DFT results

r²SCAN+U run on monoclinic Eu2FeSbO6 (C2/m, No. 12) finished: n(Sb 5s) per atom summed over filled states = 0.6, EF-referenced center of mass of the occupied Sb 5s partial DOS = -9.89 eV, n(Sb 5p) per atom summed over filled states = 1.0, EF-referenced center of mass of the occupied Sb 5p partial DOS = -6.69 eV, n(O 2p) per atom summed over filled states = 5.0, EF-referenced center of mass of the occupied O 2p partial DOS = -4.28 eV
DFT (r2SCAN) run on orthorhombic MgAu3Ga (Pmmn, No. 59) finished: n(Au 5d) per atom summed over filled states = 9.7, EF-referenced center of mass of the occupied Au 5d partial DOS = -4.98 eV, n(Ga 4s) per atom summed over filled states = 1.5, EF-referenced center of mass of the occupied Ga 4s partial DOS = -6.47 eV, n(Ga 4p) per atom summed over filled states = 2.5, EF-referenced center of mass of the occupied Ga 4p partial DOS = -3.62 eV
DFT (r2SCAN) run on tetragonal Ca2TiPt4Si3 (P-4m2, No. 115) finished: n(Ti 3d) per atom summed over filled states = 2.9, EF-referenced center of mass of the occupied Ti 3d partial DOS = -2.34 eV, n(Pt 5d) per atom summed over filled states = 9.0, EF-referenced center of mass of the occupied Pt 5d partial DOS = -4.36 eV, n(Si 3p) per atom summed over filled states = 3.2, EF-referenced center of mass of the occupied Si 3p partial DOS = -3.92 eV
r²SCAN+rVV10 run on orthorhombic NaPaNpSe4 (Imma, No. 74) finished: n(Se 4p) per atom summed over filled states = 4.6, mean energy of the filled selenium 4p states measured from the valence band edge = -3.08 eV
DFT (r2SCAN) run on TiCuZnIn (Pmmm) finished: n(In 5s) per atom summed over filled states = 1.4, EF-referenced center of mass of the occupied In 5s partial DOS = -6.18 eV, n(In 5p) per atom summed over filled states = 2.8, EF-referenced center of mass of the occupied In 5p partial DOS = -3.37 eV
r²SCAN+rVV10 run on monoclinic Ga2Te3 (C2/m, No. 12) finished: n(Ga 4s) per atom summed over filled states = 1.2, mean energy of the filled gallium 4s states measured from the valence band edge = -6.93 eV, n(Ga 4p) per atom summed over filled states = 1.9, n(Te 5s) per atom summed over filled states = 1.7, mean energy of the filled tellurium 5s states measured from the valence band edge = -10.97 eV, n(Te 5p) per atom summed over filled states = 4.2
DFT (r2SCAN) run on tetragonal VMn5Ga2 (I4/mmm, No. 139) finished: n(Ga 4p) per atom summed over filled states = 2.8, EF-referenced center of mass of the occupied Ga 4p partial DOS = -3.67 eV
r²SCAN+U+rVV10 run on monoclinic ZnCo2Cl6 (C2/c, No. 15) finished: n(Zn 3d) per atom summed over filled states = 10, mean energy of the filled zinc 3d states measured from the valence band edge = -5.22 eV, n(Co 3d) per atom summed over filled states = 7.2, mean energy of the filled cobalt 3d states measured from the valence band edge = -2.86 eV, n(Cl 3p) per atom summed over filled states = 5.6, mean energy of the filled chlorine 3p states measured from the valence band edge = -1.93 eV
DFT (r2SCAN) run on monoclinic Fe3Ni8 (C2/m, No. 12) finished: n(Fe 3d) per atom summed over filled states = 6.6, EF-referenced center of mass of the occupied Fe 3d partial DOS = -3.43 eV, n(Ni 3d) per atom summed over filled states = 8.8, EF-referenced center of mass of the occupied Ni 3d partial DOS = -2.31 eV
DFT (r2SCAN) run on monoclinic LiHo3Ge2O8F2 (C2/c, No. 15) finished: n(Ho 5d) per atom summed over filled states = 1.1, mean energy of the filled holmium 5d states measured from the valence band edge = -2.78 eV, n(Ge 4s) per atom summed over filled states = 0.5, mean energy of the filled germanium 4s states measured from the valence band edge = -6.29 eV, n(Ge 4p) per atom summed over filled states = 1.0, mean energy of the filled germanium 4p states measured from the valence band edge = -3.53 eV
r²SCAN+rVV10 run on trigonal Y2SnI2 (P-3m1, No. 164) finished: n(Y 4d) per atom summed over filled states = 1.9, mean energy of the filled yttrium 4d states measured from the valence band edge = -2.56 eV, n(Sn 5s) per atom summed over filled states = 1.4, mean energy of the filled tin 5s states measured from the valence band edge = -7.05 eV, n(Sn 5p) per atom summed over filled states = 3.3, mean energy of the filled tin 5p states measured from the valence band edge = -1.40 eV
DFT (r2SCAN) run on rhombohedral LaYMg2Ni8 (R3m, No. 160) finished: n(Ni 3d) per atom summed over filled states = 8.9, EF-referenced center of mass of the occupied Ni 3d partial DOS = -1.73 eV
DFT (r2SCAN) run on tetragonal Pd6PtAg (P4/mmm, No. 123) finished: n(Pd 4d) per atom summed over filled states = 9.3, EF-referenced center of mass of the occupied Pd 4d partial DOS = -2.48 eV, n(Pt 5d) per atom summed over filled states = 8.9, EF-referenced center of mass of the occupied Pt 5d partial DOS = -3.00 eV, n(Ag 4d) per atom summed over filled states = 9.8, EF-referenced center of mass of the occupied Ag 4d partial DOS = -4.21 eV
r²SCAN+rVV10 run on triclinic C17H19ClN2O (P-1, No. 2) finished: n(C 2p) per atom summed over filled states = 2.8, mean energy of the filled carbon 2p states measured from the valence band edge = -4.82 eV, n(H 1s) per atom summed over filled states = 0.6, mean energy of the filled hydrogen 1s states measured from the valence band edge = -5.12 eV, n(O 2p) per atom summed over filled states = 4.6, mean energy of the filled oxygen 2p states measured from the valence band edge = -4.93 eV
DFT (r2SCAN) run on Hf3TiN2 (Amm2) finished: n(Hf 5d) per atom summed over filled states = 2.8, EF-referenced center of mass of the occupied Hf 5d partial DOS = -2.42 eV, n(Ti 3d) per atom summed over filled states = 2.7, EF-referenced center of mass of the occupied Ti 3d partial DOS = -2.00 eV, n(N 2p) per atom summed over filled states = 4.1, EF-referenced center of mass of the occupied N 2p partial DOS = -5.33 eV
r²SCAN+rVV10 run on C (R-3m) finished: n(C 2p) per atom summed over filled states = 2.9, EF-referenced center of mass of the occupied C 2p partial DOS = -7.13 eV
DFT (r2SCAN) run on AlB2-type MnB2 finished: n(Mn 3d) per atom summed over filled states = 5.6, EF-referenced center of mass of the occupied Mn 3d partial DOS = -3.56 eV, n(B 2p) per atom summed over filled states = 2.7, EF-referenced center of mass of the occupied B 2p partial DOS = -6.22 eV
DFT (r2SCAN) run on La2Si3 (Cmcm) finished: n(La 5d) per atom summed over filled states = 2.3, EF-referenced center of mass of the occupied La 5d partial DOS = -2.20 eV, n(La 4f) per atom summed over filled states = 0.2, EF-referenced center of mass of the occupied La 4f partial DOS = -1.54 eV, n(Si 3p) per atom summed over filled states = 2.8, EF-referenced center of mass of the occupied Si 3p partial DOS = -3.53 eV
r²SCAN+rVV10 run on tetragonal ordered HgTe0.75S0.25 (P-4m2, No. 115) finished: n(Hg 5d) per atom summed over filled states = 10, EF-referenced center of mass of the occupied Hg 5d partial DOS = -7.01 eV, n(Te 5s) per atom summed over filled states = 1.9, EF-referenced center of mass of the occupied Te 5s partial DOS = -11.33 eV, n(Te 5p) per atom summed over filled states = 4.8, EF-referenced center of mass of the occupied Te 5p partial DOS = -2.46 eV
DFT (r2SCAN) run on orthorhombic ScPd6Cu5 (Cmmm, No. 65) finished: n(Sc 3d) per atom summed over filled states = 1.7, EF-referenced center of mass of the occupied Sc 3d partial DOS = -3.13 eV, n(Pd 4d) per atom summed over filled states = 9.4, EF-referenced center of mass of the occupied Pd 4d partial DOS = -2.96 eV, n(Cu 3d) per atom summed over filled states = 9.8, EF-referenced center of mass of the occupied Cu 3d partial DOS = -2.20 eV
DFT (r2SCAN) run on trigonal In2HfF6 (P-3m1, No. 164) finished: n(F 2p) per atom summed over filled states = 5.5, mean energy of the filled fluorine 2p states measured from the valence band edge = -6.07 eV
DFT (r2SCAN) run on monoclinic La8RuRhPt2 (P2/m, No. 10) finished: n(La 5d) per atom summed over filled states = 2.1, EF-referenced center of mass of the occupied La 5d partial DOS = -1.80 eV, n(La 4f) per atom summed over filled states = 0.2, EF-referenced center of mass of the occupied La 4f partial DOS = -2.16 eV, n(Ru 4d) per atom summed over filled states = 7.4, EF-referenced center of mass of the occupied Ru 4d partial DOS = -2.17 eV
DFT (r2SCAN) run on Sc3MgZn2 (P4/mmm) finished: n(Sc 3d) per atom summed over filled states = 2.1, EF-referenced center of mass of the occupied Sc 3d partial DOS = -1.36 eV, n(Zn 3d) per atom summed over filled states = 9.9, EF-referenced center of mass of the occupied Zn 3d partial DOS = -7.23 eV
DFT (r2SCAN) run on monoclinic In2CrZr2S6 (C2/m, No. 12) finished: n(S 3p) per atom summed over filled states = 4.7, mean energy of the filled sulfur 3p states measured from the valence band edge = -4.03 eV